Simulation summary

Q: What does HSE06 hybrid DFT give for Ba1 In1 O6 Sb1 Sr1 (F-43m, no. 216)?
A: The electronic part of the relative permittivity (ε_el) is 3.85, the RI is 1.96, the Δn is 0.000, the reflectance in the transparent region below the gap is 0.106 and the electronic contribution to the polarizability is 16.2 Å³ per formula unit.

Q: What does r²SCAN and HSE06 give for fergusonite-type EuTaO4?
A: The electronic part of the relative permittivity (ε_el) is 4.23, the lattice contribution to the static dielectric constant is 14.6, the RI is 2.06, the Δn is 0.100, the reflectance in the transparent region below the gap is 0.120 and the electronic contribution to the polarizability is 9.45 Å³ per formula unit.